DFT results

When Ru replacing Ti in orthorhombic TiSi2 (space group Fddd) (with a the shortest axis and c the longest) is calculated with DFT-r2SCAN (remark: not checked against measurements), the formation energy relative to the most stable Ru site in the extreme Ti-rich limit, where a native defect has zero formation energy is 0.00 eV, the formation energy relative to the most stable Ru site in the extreme Si-rich limit, where a native defect has zero formation energy is 0.00 eV and the relative formation energy of Ru (most stable site = 0) at chemical potentials midway between the two limits is 0.00 eV.
When Ru replacing Al in tetragonal Al3Nb (space group I4/mmm) (the 4d Al site, D022 structure) is calculated with RPBE (remark: not checked against measurements), the formation energy relative to the most stable Ru site in the extreme Al-rich limit, where a native defect has zero formation energy is 3.05 eV, the formation energy relative to the most stable Ru site in the extreme Nb-rich limit, where a native defect has zero formation energy is 0.00 eV and the relative formation energy of Ru (most stable site = 0) at chemical potentials midway between the two limits is 1.14 eV.
When Ru replacing Co in cubic CoSi2 (space group Fm-3m) is calculated with RPBE (remark: not checked against measurements), the formation energy relative to the most stable Ru site in the extreme Co-rich limit, where a native defect has zero formation energy is 0.48 eV, the formation energy relative to the most stable Ru site in the extreme Si-rich limit, where a native defect has zero formation energy is 0.00 eV and the relative formation energy of Ru (most stable site = 0) at chemical potentials midway between the two limits is 0.03 eV.
We ran DFT-PBEsol on Ru replacing Al in cubic RhAl (space group Pm-3m) (remark: not checked against measurements; it's magnetic in only some functionals) and found that its formation energy relative to the most stable Ru site in the extreme Rh-rich limit, where a native defect has zero formation energy is 1.29 eV, its formation energy relative to the most stable Ru site in the extreme Al-rich limit, where a native defect has zero formation energy is 4.97 eV and its relative formation energy of Ru (most stable site = 0) at chemical potentials midway between the two limits is 3.13 eV.
We ran DFT-r2SCAN on Ru replacing Ni in trigonal Ni2Al3 (space group P-3m1) (remark: not checked against measurements) and found that its formation energy relative to the most stable Ru site in the extreme Ni-rich limit, where a native defect has zero formation energy is 0.87 eV, its formation energy relative to the most stable Ru site in the extreme Al-rich limit, where a native defect has zero formation energy is 0.00 eV and its relative formation energy of Ru (most stable site = 0) at chemical potentials midway between the two limits is 0.37 eV.
When Ru replacing Al in tetragonal CuAl2 (space group I4/mcm) is calculated with DFT-r2SCAN (remark: not checked against measurements), the formation energy relative to the most stable Ru site in the extreme Cu-rich limit, where a native defect has zero formation energy is 0.38 eV, the formation energy relative to the most stable Ru site in the extreme Al-rich limit, where a native defect has zero formation energy is 1.71 eV and the relative formation energy of Ru (most stable site = 0) at chemical potentials midway between the two limits is 1.05 eV.